Simulation summary

At the DFT-r2SCAN level, sigma-5 (210)[001] symmetric tilt grain boundary in fcc Cu with B impurity (preferred segregation site, areal solute density 1/0.86 nm⁻²) shows a smallest B-Cu spacing around the B solute of 2.09 Å, a Bader charge on the B solute atom of -0.34 e and a volume of the Voronoi polyhedron around the B solute of 8.6 Å3.